DFT results

We ran ωB97M-V/SMD//B3LYP-D4 on aqueous-phase silicon–nitrogen bond hydrolysis assisted by H2SO4 in silicon nitride modeled as the Si(NH2)2F-NHSiH3 cluster (microsolvated by 3 additional H2O, c(preassociated etchant) = 1 mol/L, associative path) (remark: this method missed its lab check; probably overstates the barrier, as another protonated group would leave first; ωB97M-V's Si-N barriers are far below those from measured etch rates) and found that its overall free-energy barrier ΔG‡ (25 °C, largest climb from the reactants or any earlier minimum) is 76.4 kJ mol⁻¹ and its log10 of the Eyring rate constant per bond (s⁻¹) at 25 °C and 1 M preassociated etchant is -0.6.
We ran ωB97M-V/C-PCM//B3LYP-D4 on the aqueous oxidation of the Si-Si bond of Si(SiH3)2(OH)-SiH3 (a cluster model of silicon) by H2O2 (2 further explicit waters, etchant at 1 mol/L, an alternative to the lowest path found, one-step oxidation) (remark: this method missed its lab check) and found that its overall free-energy barrier ΔG‡ (25 °C, largest climb from the reactants or any earlier minimum) is 119.2 kJ mol⁻¹.
We ran ωB97M-V/C-PCM//B3LYP-D4 on the aqueous cleavage of the In-O bond of In(OH)2(H2O)-OSn(OH)3 (a cluster model of an oxide of In, Ga, Zn or Sn, such as IGZO or ITO) by HF (explicit solvation by 3 further H2O, 1 mol dm⁻³ etchant, mechanism in which the metal first coordinates the new ligand) (remark: this method missed its lab check; the metal has fewer neighbors than in many solids, so may react far more easily than its film; the metal may hold too few waters; ωB97M-V's barriers on metals are below measured ones; forms with a further bridge, which can be much lower, were left out) and found that its overall free-energy barrier ΔG‡ (25 °C, largest climb from the reactants or any earlier minimum) is 58.8 kJ mol⁻¹ and its base-10 logarithm of the per-bond Eyring rate in s⁻¹ at 25 °C and an etchant concentration of 1 mol L⁻¹ is 2.5.
When the Ge-Si bond-breaking step in wet etching of SiGe (modeled by the Ge(OH)2F-SiH3 cluster) by liquid water (alternative associative route rather than the lowest found, in neat water with 3 additional explicit waters) is calculated with ωB97M-V/C-PCM//B3LYP-D4 (remark: this method missed its lab check; the vibrations don't confirm a saddle; ωB97M-V's barriers for Ge and SiGe are far above those from measured etch rates), the overall free-energy barrier ΔG‡ (25 °C, largest climb from the reactants or any earlier minimum) is 200.3 kJ mol⁻¹.
When the aqueous cleavage of the As-O bond of As(OH)2-OAs(OH)2 (a cluster model of the native oxide of a III-V compound of As) by HF (1 M etchant, +3 explicit H2O, direct reaction, no adduct formed) is calculated with r2SCAN-D4/SMD//B3LYP-D4 (remark: this method missed its lab check), the overall free-energy barrier ΔG‡ (25 °C, largest climb from the reactants or any earlier minimum) is 59.7 kJ mol⁻¹ and the base-10 logarithm of the per-bond Eyring rate in s⁻¹ at 25 °C and an etchant concentration of 1 mol L⁻¹ is 2.3.
When the aqueous cleavage of the Si-O bond of Si(OH)2F-OSi(OH)3 (a cluster model of SiO2) by two HF (3 further explicit waters, etchant at 1 mol/L, its parts already together, an alternative to the lowest path found, associative path) is calculated with ωB97M-V/C-PCM//B3LYP-D4 (remark: this method missed its lab check), the overall free-energy barrier ΔG‡ (25 °C, largest climb from the reactants or any earlier minimum) is 55.4 kJ mol⁻¹.
When HCl-mediated Al–Sb bond scission in the AlSb model cluster Al(OH)2(H2O)-SbH2 in water (direct mechanism without adduct formation, not the lowest-energy route found, 3 extra explicit waters, 1 mol L⁻¹ pre-associated etchant) is calculated with LC-ωPBE-D3(BJ)/SMD//B3LYP-D4 (remark: this method missed its lab check; the metal has fewer neighbors than in many solids, so may react far more easily than its film; the metal may hold too few waters; ωB97M-V's barriers on metals are below measured ones), the overall free-energy barrier ΔG‡ (25 °C, largest climb from the reactants or any earlier minimum) is 54.3 kJ mol⁻¹.
When the aqueous cleavage of the Al-O bond of AlF2(H2O)-OAl(OH)2(H2O) (a cluster model of Al2O3) by HF with H3O⁺ (3 further explicit waters, etchant at 1 mol/L, its parts already together, a path on which the metal first binds the new group) is calculated with r2SCAN-D4/SMD//B3LYP-D4 (remark: this method missed its lab check; the metal has fewer neighbors than in many solids, so may react far more easily than its film; the metal may hold too few waters; ωB97M-V's barriers on metals are below measured ones; forms with a further bridge, which can be much lower, were left out), the overall free-energy barrier ΔG‡ (25 °C, largest climb from the reactants or any earlier minimum) is 40.0 kJ mol⁻¹ and the log10 of the Eyring rate constant per bond (s⁻¹) at 25 °C and 1 M preassociated etchant is 5.8.
When OH⁻-induced splitting of Si(OH)3-OSi(OH)3 (SiO2 model cluster) at its Si–O bond under aqueous conditions (explicit solvation by 3 further H2O, 1 mol dm⁻³ etchant, associative mechanism as an alternative to the lowest route found) is calculated with PBE0-D3(BJ)/SMD//B3LYP-D4 (remark: this method missed its lab check), the overall free-energy barrier ΔG‡ (25 °C, largest climb from the reactants or any earlier minimum) is 63.6 kJ mol⁻¹.
We ran ωB97M-V/C-PCM//B3LYP-D4 on Si–O bond scission in Si(CH3)(OH)2-OSi(OH)3, a molecular model of low-k organosilicate glass, via acidic hydrolysis with H3O⁺ in water (3 additional explicit water molecules, 1 M etchant, direct pathway without an adduct, not the lowest path found) (remark: this method missed its lab check; probably too high, as the hydronium must stay beside the bond) and found that its overall free-energy barrier ΔG‡ (25 °C, largest climb from the reactants or any earlier minimum) is 102.5 kJ mol⁻¹.
We ran PBE0-D3(BJ)/SMD//B3LYP-D4 on the aqueous cleavage of the Si-O bond of Si(OH)3-OGe(OH)3 (a cluster model of SiGe's oxide) by HF with H3O⁺ (3 further explicit waters, etchant at 1 mol/L, its parts already together, an alternative to the lowest path found, associative path) (remark: this method missed its lab check) and found that its overall free-energy barrier ΔG‡ (25 °C, largest climb from the reactants or any earlier minimum) is 60.0 kJ mol⁻¹.
We ran LC-ωPBE-D3(BJ)/SMD//B3LYP-D4 on the aqueous cleavage of the Si-N bond of Si(NH2)3-NHSiH3 (a cluster model of silicon nitride) by H3PO4 (3 further explicit waters, etchant at 1 mol/L, associative path) (remark: this method missed its lab check; probably overstates the barrier, as another protonated group would leave first; ωB97M-V's Si-N barriers are far below those from measured etch rates) and found that its overall free-energy barrier ΔG‡ (25 °C, largest climb from the reactants or any earlier minimum) is 47.7 kJ mol⁻¹ and its base-10 logarithm of the per-bond Eyring rate in s⁻¹ at 25 °C and an etchant concentration of 1 mol L⁻¹ is 4.4.
We ran ωB97M-V/C-PCM//B3LYP-D4 on the aqueous cleavage of the Si-O bond of Si(CH2NH2)(OH)2-OSiH3 (a cluster model of a low-k film or a silane's monolayer) by water (helped by H3PO4) (explicit solvation by 3 further H2O, 1 mol dm⁻³ etchant, associative mechanism as an alternative to the lowest route found) (remark: this method missed its lab check) and found that its overall free-energy barrier ΔG‡ (25 °C, largest climb from the reactants or any earlier minimum) is 59.5 kJ mol⁻¹.
When the SiON wet-etch step in which OH⁻ cleaves the Si-N bond of the model cluster Si(NHSiH3)(OSiH3)(OH)-NHSiH3 in water (3 additional explicit H₂O, etchant at 1 mol L⁻¹, associative reaction path) is calculated with ωB97M-V/SMD//B3LYP-D4 (remark: this method missed its lab check; ωB97M-V's Si-N barriers are far below those from measured etch rates), the overall free-energy barrier ΔG‡ (25 °C, largest climb from the reactants or any earlier minimum) is 39.8 kJ mol⁻¹, the base-10 logarithm of the per-bond Eyring rate in s⁻¹ at 25 °C and an etchant concentration of 1 mol L⁻¹ is 5.8 and the log10 of the dilute-limit bimolecular TST rate constant per bond in M⁻¹ s⁻¹ at 25 °C is 5.9.
We ran r2SCAN-D4/SMD//B3LYP-D4 on HF-mediated Si–O bond scission in the SiO2 model cluster SiF3-OSiH3 in water (3 additional explicit H₂O, etchant at 1 mol L⁻¹, associative reaction path) (remark: this method missed its lab check) and found that its overall free-energy barrier ΔG‡ (25 °C, largest climb from the reactants or any earlier minimum) is 28.6 kJ mol⁻¹ and its base-10 logarithm of the per-bond Eyring rate in s⁻¹ at 25 °C and an etchant concentration of 1 mol L⁻¹ is 7.8.
When the aqueous cleavage of the Ge-S bond of Ge(OH)3-SGeH3 (a cluster model of sulfur-passivated germanium) by HF2⁻ (3 additional explicit H₂O, etchant at 1 mol L⁻¹, associative reaction path) is calculated with PBE0-D3(BJ)/SMD//B3LYP-D4 (remark: this method missed its lab check), the overall free-energy barrier ΔG‡ (25 °C, largest climb from the reactants or any earlier minimum) is 57.8 kJ mol⁻¹ and the base-10 logarithm of the per-bond Eyring rate in s⁻¹ at 25 °C and an etchant concentration of 1 mol L⁻¹ is 2.7.